Simulation summary

Within PBE0-D3(BJ), gaseous CH2F2 is found to have a molecular dipole moment of 1.89 D, a highest occupied molecular orbital (HOMO) energy of -9.94 eV, a calculated frontier orbital energy gap of 9.86 eV, a zero-point correction of 86.3 kJ mol⁻¹, a S⦵(298 K) of 246 J/(mol K) and a calculated harmonic wavenumber of the strongest IR absorption band of 1116 cm-1. Within HSE06//r2SCAN+rVV10, the removal of one surface atom as TiBr4(g) on hydroxylated anatase TiO2(001), with 4.7 terminal OH per nm², after replacing 4.7 OH per nm² by Br (1.28 nm² cell) (remark: not checked against measurements; an upper bound) is found to have a lowest removal energy found among the sites, with any ligands supplied by the surface of 4.98 eV. Within r2SCAN on HSE06 geometries, the (H_i–N_O) defect complex in monoclinic ZrO2 (P21/c) (charge +1, spin 1/2, on the O site with 3 Zr at a mean 2.09 Å, about C1 symmetry, nucleus: Zr with 6 O at 2.10 to 2.22 Å, 1 N at 2.22 Å and 1 H at 2.38 Å, 2.22 Å from the atom with the most spin) (remark: this charge is never the stable one) is found to have a ∫(ρ↑ − ρ↓) dV over the atom's Voronoi cell of -0.005 electrons. Ta(NH2)Br adsorbed on the N-terminated (10-11) surface of ε-TaN was studied in RPBE//rev-vdW-DF2 (remark: the same calculation in rev-vdW-DF2 missed its lab check), where its ΔE_form (ref. Ta(s), HBr(g), NH3(g), H2(g)) equals -2.52 eV. Cleavage fracture along a (111) sheet of H_i defects in Cu (Fm-3m) (hydrogen sheet concentration 4.52/nm², equivalent to 1 in every 4 primitive planar cells, neutral supercell, split at an interlayer distance of 2.06 Å) was studied in r²SCAN, where its ideal work of separation (rigid, fully separated) equals 2.656 J/m². the reaction (EtCp)* + O* → cyclo[C(CHCH3)CHCHCHCH]* + OH* on Ru(10-11) was studied in harmonic transition-state theory on optB88-vdW//rev-vdW-DF2 (remark: the same calculation in rev-vdW-DF2 missed its lab check on barriers), where its log10 of the forward rate constant in site⁻¹ s⁻¹ at 200 °C and unit coverages equals 1.0, its log10 of the forward rate constant in site⁻¹ s⁻¹ at 300 °C and unit coverages equals 3.1, its log10 of the forward rate constant in site⁻¹ s⁻¹ at 400 °C and unit coverages equals 4.7 and its lg(k_rev/s⁻¹) at 300 °C, site-normalised, unit coverages equals 2.8. a slab model of the monoclinic Hf0.5Zr0.5O2 (110) surface (P21/c, free-standing, 8 cation layers) (Hf and Zr on alternating planes, each surface covered with 1 H2O per 38 Å² cell) was studied in r2SCAN+rVV10 (remark: not checked against measurements; sensitive to the arrangement of H), where its ECN of cation layer 1 from the higher-vacuum-level face equals 5.9, its ECN of cation layer 2 from the higher-vacuum-level face equals 6.7, its ECN of cation layer 3 from the higher-vacuum-level face equals 6.7, its ECN of cation layer 4 from the higher-vacuum-level face equals 6.7, its ECN of cation layer 5 from the higher-vacuum-level face equals 6.7 and its ECN of cation layer 6 from the higher-vacuum-level face equals 6.7. Within HSE06 ΔSCF on r2SCAN geometries, an In atom (neighbours O at 2.13, 2.14, 2.15, 2.24, 2.25 and 2.41 Å; nearest metal Ga at 3.04 Å) in amorphous In-Ga-Zn oxide (In:Ga:Zn = 4:2:3) (defect-free, quenched sample 6) (remark: not checked against measurements; a learned potential made the glass) is found to have a ΔBE(In 3d) relative to the In mean in the defect-free film of 0.30 eV. Within RPBE on r2SCAN geometries, one impact of a neutral 15 eV Ar atom on Si(100)-(2×1), with one F on each dimer atom (incident along the normal, on a line that passes 1.31 Å from Si 2.5 Å below the top and 0.63 Å from Si 3.9 Å below the top, slab at 0 K, at the moment of the greatest force on the projectile) (remark: not checked against measurements; one trajectory, not a mean) is found to have a potential energy referenced to the undisturbed surface and a distant projectile of 8.52 eV. Within r²SCAN, Li2IrIn (F-43m) is found to have a cell length a of 6.2637 Å. Within r²SCAN, vacancy-mediated Zr self-diffusion in ZrN (Fm-3m) (self-diffusion) (remark: not checked against measurements; activation energies built on it missed their lab check) is found to have a migration barrier in all three dimensions of 4.45 eV. An O atom (bonded to 3 Ga; 2.81 Å from the defect) at interstitial H (charge -1; as H on metal; nearest metals Ga at 1.6 Å, Ga at 2.9 Å, Ga at 3.1 Å, In at 3.2 Å and In at 3.2 Å) in a-InGaZnO (In:Ga:Zn = 1:4:1) was studied in HSE06 on r2SCAN geometries (remark: such values missed their lab check; a learned potential made the glass; usually not the lowest form at this charge; includes a lasting rearrangement of the glass; the sign means little, as η is near 1), where its ¹⁷O quadrupole coupling constant (C_Q) equals 5.21 MHz. One N2 molecule in amorphous SiOCN with 11% H (modelled as Si40O40N18C10H14) (at one cell's lowest site, centred 2.78 Å from the nearest atom of the undisturbed glass, closest contact N to H 2.70 Å) was studied in PBE0-D3(BJ) on r2SCAN+rVV10 geometries (remark: not checked against measurements; the glass is a bond-switching model; for the intact gas, which may also react with the glass), where its solution energy E_sol (gas-phase reference, negative = bound) equals -0.27 eV. SiGe (F-43m) with Al on 6.25% of the Si sites (1.5×10²¹ cm⁻³) (ordered alloy, periodic array of neutral dopants, at the undoped r2SCAN lattice, no spin-orbit coupling) was studied in HSE06 on r2SCAN geometries (remark: not checked against measurements), where its Fermi energy measured down from the top of the valence band in the dopant-free host with as many holes and a uniform neutralizing background equals 0.450 eV. An F atom (bonded to B; one of 2 alike) of intact adsorbed BF3 on Mo(110), with half a layer of O in threefold hollows (2×1) (coverage 0.89 per nm²) was studied in RPBE ΔSCF on r2SCAN+rVV10 geometries (remark: its lab check passed, but had no case like this), where its F 1s binding energy (referenced to the Fermi level, calibrated to one measured line) equals 685.74 eV. (110) cleavage of GaP (F-43m) (cleaved between atomic layers 1.93 Å apart, each surface terminated by both Ga and P) was studied in r²SCAN, where its number of broken bonds per unit area equals 9.5 per nm² and its elastic stiffness C′_33 (x′_3 along the plane normal) equals 175 GPa.